According to HSE, Li3Nb4O12 (P1) has a magnitude of the largest O magnetic moment within atomic spheres of 0.77 μB.

According to r²SCAN, BaCuAg (P6̄m2) has a volume-specific absorption cross-section σ_abs/V of a small sphere in H₂O (400–700 nm) of 27 μm²/μm³ and a volume-specific absorption cross-section σ_abs/V of a small sphere in H₂O (700–1350 nm) of 7.7 μm²/μm³.